Simulation summary

When gaseous GeHMe3 (name: trimethylgermane) is calculated with r2SCAN-D4//ωB97X-D3(BJ) (remark: not checked against measurements), the vertical IP is 10.01 eV and the adiabatic IE is 9.07 eV.
When the gas-phase reaction TeI → Te + I is calculated with a collision-limit estimate on r2SCAN-D4//PBE0-D3(BJ) (remark: not checked against measurements; spin-orbit coupling is treated only roughly), the log10 k∞ (s⁻¹), upper bound, 200 °C is -6.1, the log10 k∞ (s⁻¹), upper bound, 300 °C is -2.5 and the log10 k∞ (s⁻¹), upper bound, 400 °C is 0.0.
We ran DFT (r2SCAN) on the Frank partial at the edge of an interstitial-type faulted loop in Si in Fd3̄m, No. 227 (Burgers vector 1/3⟨111⟩, line along ⟨110⟩, fault plane (111), core structure: 5/7 ring, with every atom fourfold, dipole array with cores 19 Å apart) (remark: not checked against measurements) and found that its core energy for a core radius of one Burgers vector is 0.783 eV/Å, its E_core + Eel + ESF per unit length of dislocation is 1.090 eV/Å, its pre-logarithmic factor of the dislocation elastic energy is 0.439 eV/Å and its dislocation formation volume per unit length is 0.3 Å³/Å.
We ran scalar-relativistic CCSD(T) on a single gas-phase pair of neutral He and N atoms (lowest electronic state found, relative to the separate atoms) (remark: not checked against measurements) and found that its E_int at R = 0.05 Å is 3042.0 eV, its E_int at R = 0.07 Å is 1970.0 eV, its E_int at R = 0.1 Å is 1209.2 eV, its E_int at R = 0.125 Å is 874.9 eV, its E_int at R = 0.15 Å is 661.7 eV and its E_int at R = 0.2 Å is 407.7 eV.
When Hf(NEt2)4 adsorbed on amorphous HfO2 with 6.7 OH per nm² (coverage 0.42 per nm², intact) is calculated with r2SCAN+rVV10 in VASP (remark: not checked against measurements; one small patch, and a learned potential made the glass; at best metastable, as a reacted form is lower in r2SCAN+rVV10), the adsorption energy (negative if bound) is -1.53 eV.
When the product complex (PC) for the ligand exchange TiF₄(g) + AlH(CH₃)₂(g) → TiHF₃(g) + Al(CH₃)₂F(g) (singlet) is calculated with ωB97M-V//ωB97X-D3(BJ) (remark: not checked against measurements), the 298 K enthalpy referenced to the isolated reactants is -122.5 kJ/mol.
We ran PBE0-D3(BJ)//ωB97X-D3(BJ) on the gas-phase dissociation SiH3Et → SiH3 + C2H5 (remark: not checked against measurements) and found that its ΔE_diss(0 K) is 3.42 eV.
We ran DFT (PBEsol) on the ledge along [33̄1] on the (110)-oriented surface of Si₂W (C11b structure, unreconstructed, one layer high, from the vicinal (3 2 -3) surface with terraces 5.7 Å wide, mean over the Si atoms with 9 neighbours within 3.13 Å) and found that its atomic shift from the bulk-truncated position perpendicular to the vicinal plane (positive toward the vacuum) is 0.14 Å and its mean signed deviation of bond lengths from their bulk values is 0.9 %.
When a Cl atom (bonded to Al and 2 Ni of the surface) of reacted Si2Cl6 (split into Cl5Si2 (on Ni) and Cl (on Al and Ni)) on clean NiAl(110) surface (coverage 1.08 per nm²) is calculated with RPBE ΔSCF on r2SCAN+rVV10 geometries (remark: not checked against measurements; other products may be lower), the BE(Cl 2p3/2) + Φ(adsorbate-free surface) − BE(Cl 2p3/2, Cl bonded to Si in Si₂Cl₆ gas) is -2.77 eV.
We ran DFT (LDA) on tetragonal ZrO₂ (P42/nmc) doped with nitrogen on 3.12% of the anion sites, charge-balanced by oxygen vacancies on 1.56% of the O sites (clamped to the polar phase's (001) plane at +2% biaxial strain, in its own lowest orientation, Zr32O61N2 cell) (remark: not checked against measurements; the tetragonal cell is distorted, and is tetragonal only on average) and found that its shortest axis of the pseudocubic unit cell is 5.099 Å, its median of the three pseudocubic lattice parameters is 5.120 Å and its maximum pseudocubic lattice parameter is 5.312 Å.
We ran LAK ΔSCF on r2SCAN geometries on an N atom (bonded to 6 Ti at 2.10 to 2.20 Å; 2.9 Å from the defect's centre; 4.3 Å into the electrode from the electrode's outer plane) at O on N's site (4.3 Å into the electrode from the electrode's outer plane) in a stack of monoclinic ZrO₂(010) sandwiched between TiN(001) electrodes with an excess of 5.5 O atoms/nm² (remark: atoms' shifts narrowly missed their lab check; one small model of the interface) and found that its N 1s core-level shift (CLS) referenced to the same atom in the defect-free cell is -0.05 eV.
When an O atom (bonded to 1 In, 1 Ga and 1 Zn; 3.33 Å from the defect) at an O vacancy holding one H (charge +1; as H on metal; the missing O was bonded to 1 In, 2 Ga and 1 Zn; nearest metals Ga at 1.9 Å, Zn at 2.1 Å, In at 2.3 Å, Ga at 2.5 Å and Ga at 2.9 Å) in amorphous InGaZnO₄ is calculated with DFT (r2SCAN) (remark: such values missed their lab check; a learned potential made the glass), the electric quadrupole coupling constant C_Q of the O-17 nucleus is 5.23 MHz and the η (EFG) is 0.32.
When a Pca2_1 Hf₀.₅Zr₀.₅O₂ (011) slab in vacuum (10 cation layers) (polar axis c, Hf and Zr in alternate planes, bare) is calculated with r2SCAN+rVV10 (remark: not checked against measurements; it may have no barrier to the lower form; only metastable), the mean cation q_Bader (cation layer 1 from the +P face) is 2.57 e, the mean cation q_Bader (cation layer 2 from the +P face) is 2.64 e, the mean cation q_Bader (cation layer 3 from the +P face) is 2.67 e, the mean cation q_Bader (cation layer 4 from the +P face) is 2.67 e, the mean cation q_Bader (cation layer 5 from the +P face) is 2.67 e and the mean cation q_Bader (cation layer 6 from the +P face) is 2.67 e.
We ran PBE0-D3(BJ)//ωB97X-D3(BJ) on the gas-phase dissociative electron attachment e⁻ + TaCpCl4 → TaCpCl3 + Cl⁻ (remark: not checked against measurements) and found that its thermochemical onset at 0 K is -0.20 eV.
We ran r2SCAN on r2SCAN+rVV10 geometries on the reaction Si-O + HCl → Si-Cl + H-O of one molecule with one Si-O bond in amorphous Si2N2O (mean over 3 typical bonds) (remark: the same calculation in r2SCAN+rVV10 missed its lab check on reaction energies; a learned potential made the glass; many such bonds gave no path; at some sites the attacked bond doesn't fully break) and found that its overall reaction energy from the free gas molecule and guest-free glass to the product (negative if downhill) is 1.79 eV.
We ran PBE0-D4//rev-vdW-DF2 on gaseous Cd2I4 in the saturated vapor over solid CdI2 (layered structure, space group P-3m1, 1 formula unit per primitive cell) (remark: the same calculation in rev-vdW-DF2 missed its lab check on differences between like compounds; melting and decomposition are ignored) and found that its vapor mole fraction yi at P_sat = 1 Torr is 0.0050.
When gaseous Si2H5 (name: disilanyl radical) is calculated with ωB97M-V//ωB97X-D3(BJ), the adiabatic IE is 7.50 eV.
When O-deficient site (V_O) with added H close to the a-HfO₂/a-InGa₃Zn₂O₈ interface (1.0 Å into the amorphous HfO2 from interface 1) is calculated with HISS (remark: one site in one model; includes a wider rearrangement of the stack; a lower structure may be missing; the passivant doesn't stay bonded at the defect; not checked against measurements), the ΔE of the passivation reaction with H₂ molecules as reference, EF = midgap of a-InGa₃Zn₂O₈ (ΔE < 0 exothermic) is -1.79 eV.
We ran ωB97M-V//ωB97X-D3(BJ) on the fragmentation of TiS into titanium and sulfur atoms in the vapor phase (remark: not checked against measurements; a ground state's spin is unsure) and found that its ΔE_diss(0 K) is 4.37 eV.
When the gas-phase ion-pair formation e⁻ + ZnMe(tBu) → Zn(tBu)⁺ + CH3⁻ + e⁻ is calculated with r2SCAN-D4//ωB97X-D3(BJ) (remark: not checked against measurements), the thermochemical onset at 0 K is 9.48 eV.
We ran ωB97M-V/SMD//B3LYP-D4 on the oxidation of the Ge–H bond in the germanium cluster model GeH₂(GeH₃)-H by HO₂⁻ in water (3 further explicit waters, etchant at 1 mol/L, one-step oxidation) (remark: this method missed its lab check; the change with temperature is unreliable; B3LYP-D4 and ωB97M-V disagree, so the saddle may be misplaced; probably too high, as this functional overestimates saddles with a long O-O bond; ωB97M-V's barriers for Ge and SiGe are far above those from measured etch rates) and found that its largest free energy barrier at 80 °C measured from the reactants or any preceding minimum is 148.4 kJ/mol and its log₁₀(k_TST/s⁻¹) per bond (80 °C, [etchant] = 1 M) is -9.1.
When SiCl₃F(ads) → SiCl₃(ads) + F(ads) on Si-terminated RhSi(011) (MnP type, axes b < a < c) is calculated with r2SCAN+rVV10//rev-vdW-DF2 (remark: the same calculation in rev-vdW-DF2 missed its lab check; further bonds break past the saddle), the Ea from the adsorbed reactant is 0.93 eV and the ETS relative to the gas-phase reactant is 0.45 eV.
When the reaction Ru(C2H5)Cp(CO)2* → Ru(C2H5)(CO)2* + (Cp)* on Ru(10-15) is calculated with harmonic transition-state theory on r2SCAN+rVV10//rev-vdW-DF2 (remark: the same calculation in rev-vdW-DF2 missed its lab check on barriers; an earlier saddle may be higher; only an estimate, as no saddle converged), the log₁₀ of the forward rate constant kf (s⁻¹) at 200 °C is 6.2, the log₁₀ of the forward rate constant kf (s⁻¹) at 300 °C is 7.5, the log₁₀ of the forward rate constant kf (s⁻¹) at 400 °C is 8.4, the log₁₀(k_−1/s⁻¹), reverse step, per site with θ = 1 for each reacting adsorbate, T = 300 °C is -12.5 and the log10 of the reactive sticking probability at 300 °C is 0.0.
When an O atom (neighbours Zn at 1.89 Å (which has 3 O), Zn at 1.99 Å (4 O), In at 2.16 Å (4 O), In at 2.28 Å (6 O); 2.69 Å from the defect) at an O vacancy (charge 0; the missing O was bonded to 2 In and 2 Zn; nearest metals Zn at 1.6 Å, In at 1.9 Å, In at 2.2 Å, Zn at 2.4 Å and In at 3.5 Å) in amorphous In-Ga-Zn oxide (In:Ga:Zn = 2:1:1) is calculated with HSE06 on r2SCAN geometries (remark: such values missed their lab check; a learned potential made the glass), the electric quadrupole coupling constant C_Q of the O-17 nucleus is 2.10 MHz and the η (EFG) is 0.53.
We ran r2SCAN with HSE06 band edges on interstitial fluorine (Fᵢ) in C-type O₃Y₂ (with the pure elements as reservoirs) (remark: a lower state may be missing; not checked against measurements) and found that its energy of defect formation with the Fermi level at the gap centre is -3.68 eV and its favored charge state for the Fermi level at the gap center is -1 e.
We ran ωB97M-V/SMD//B3LYP-D4 on the aqueous cleavage of the Si-O bond of Si(CH=CH2)(OH)2-OSiH3 (a cluster model of a low-k film or a silane's monolayer) by HF with H3O⁺ (3 further explicit waters, etchant at 1 mol/L, its parts already together, associative path) (remark: this method missed its lab check) and found that its electronic energy of the reactant complex relative to the isolated reactants is -42.4 kJ/mol, its electronic energy of the first transition state (Si–F bond formation with hydrogen transfer) with respect to the isolated reactants is -15.8 kJ/mol, its electronic energy of intermediate 1 (adduct) referenced to the infinitely separated reactants is -21.0 kJ/mol, its electronic energy change from the isolated reactants to transition state 2 (hydrogen transfer) is -18.3 kJ/mol, its E_elec rel. to isolated reactants (2nd intermediate, adduct) is -42.5 kJ/mol and its electronic energy of TS3 (Si-O bond cleavage) relative to the separated reactants is -37.1 kJ/mol.
When the reaction Zr(NMe2)4 → Zr(NMe2)3* + NMe2* (Zr(NMe2)4 = tetrakis(dimethylamido)zirconium) on bare Cu(111) (0.88 nm² cell) is calculated with r2SCAN+rVV10 (remark: this method missed its lab check on barriers; crowded by its periodic images), the Ea from the adsorbed state is 0.57 eV and the apparent activation energy relative to the separated reactants is -1.50 eV.
When CH₂C(O)CHC(C)O(a) → CH₂C(O)CC(C)O(a) + H(a) on the Mo(321) facet is calculated with rev-vdW-DF2, the C-H bond length in the transition state (breaking bond) is 1.61 Å, the imaginary frequency of the transition state (magnitude, rigid slab) is 1034 cm⁻¹, the transition-state net Bader charge of the adsorbate is -3.01 e and the ZPE difference between transition state and initial state is -0.20 eV.
When a layer of CN adsorbed on the silicon-terminated (210) face of TiSi (indexed with b < c < a) (0.97 nm² cell) is calculated with optB88-vdW//rev-vdW-DF2 (remark: not checked against measurements; lies above a mixture of thinner and denser layers in rev-vdW-DF2), the mean formation energy per adsorbate at 10.3 per nm², referenced to CH₄(g), NH₃(g) and H₂(g) is 2.73 eV.
We ran r2SCAN+rVV10 on the TiC(100)-supported Ti_5 cluster (bare support) (lowest form found, unreacted with the surface) (remark: this method missed its lab check; rests on an intact structure that is metastable against reacting with the surface) and found that its binding energy per atom relative to isolated adatoms (positive = bound) is 0.40 eV, its dissociation energy for loss of one atom as an isolated adatom is 0.60 eV, its formation energy per atom with respect to bulk metal is 0.69 eV, its Eb = (E_slab + n E_atom − E_cluster/slab)/n is 4.18 eV and its binding energy relative to separate adsorbed clusters of 3 and 2 atoms (positive if bound) is 0.91 eV.
When interstitial Ni in 4H-SiC in P63mc (4H polytype, charge +1, spin 1/2, about Cs symmetry, nucleus: Si with 4 C at 1.85 to 1.89 Å, 3.74 Å from the atom with the most spin) is calculated with PBEsol on HSE06 geometries, the Voronoi spin population of the atom is 0.006 electrons.
We ran hybrid DFT (HSE06) on the oxygen–silicon complex (O_N–Si_Al) in AlN (in its lowest form at each charge) (remark: not checked against measurements) and found that its Ω_rel at q = 0 is 2.3 Å3, its biaxial strain coefficient of the formation energy, (001) plane, tensile strain positive, charge state q = 0 is -49 meV/%, its strain derivative of the defect formation energy for uniaxial stress along [100] (tensile strain positive), charge state 0, minimum over defect orientations is -47 meV/% and its dE_f/dε for uniaxial stress ∥ [100] (ε > 0 in tension, q = 0, max. over orientations) is 43 meV/%.